First-principles data

trigonal CsPbBiCl$_{6}$ (#149) by PET-OMat-S (machine-learned potential) → lowest q = 0 optical phonon frequency ν$_{opt}$ (minus sign if imaginary) 15.08 1/cm
La2AsSb (P4/mmm) by DFT (PBEsol) → lowest q = 0 optical phonon frequency ν$_{opt}$ (minus sign if imaginary) 65.14 1/cm
rhombohedral PtAgBi$_{6}$ (#148) by DFT (PBEsol) → lowest q = 0 optical phonon frequency ν$_{opt}$ (minus sign if imaginary) 22.88 1/cm
rhombohedral HfTa$_{2}$Nb$_{2}$ (#166) by PET-MAD-S 1.6 (machine-learned potential) → lowest q = 0 optical phonon frequency ν$_{opt}$ (minus sign if imaginary) 91.48 1/cm
tetragonal Cd$_{5}$SeTe$_{4}$ (#119) by DFT (PBEsol) → lowest q = 0 optical phonon frequency ν$_{opt}$ (minus sign if imaginary) 32.25 1/cm
orthorhombic Ag$_{3}$CuIn (#62) by PET-OMAD-S (machine-learned potential) → lowest q = 0 optical phonon frequency ν$_{opt}$ (minus sign if imaginary) 29.20 1/cm
tetragonal Zr$_{2}$PdZn$_{2}$ (#127) by DFT (r2SCAN) → lowest q = 0 optical phonon frequency ν$_{opt}$ (minus sign if imaginary) 37.55 1/cm
Rb2CaSn2Se4 (C2/m) by PET-OMat-S (machine-learned potential) → lowest q = 0 optical phonon frequency ν$_{opt}$ (minus sign if imaginary) 22.49 1/cm
rhombohedral In$_{5}$N$_{2}$PAs$_{2}$ (#160) by DFT (PBEsol) → lowest q = 0 optical phonon frequency ν$_{opt}$ (minus sign if imaginary) 30.87 1/cm
AuAgSn2 (P21/m) by DFT (r2SCAN) (remark: doubtful: it relaxed to a cell whose proportions differ from the given one's by over 8%) → lowest q = 0 optical phonon frequency ν$_{opt}$ (minus sign if imaginary) 24.94 1/cm
hexagonal ZrRhAs (#189) by DFT (PBEsol) → lowest q = 0 optical phonon frequency ν$_{opt}$ (minus sign if imaginary) 83.06 1/cm
W2RuNi (I4/mmm) by DFT (PBEsol) → lowest q = 0 optical phonon frequency ν$_{opt}$ (minus sign if imaginary) 134.8 1/cm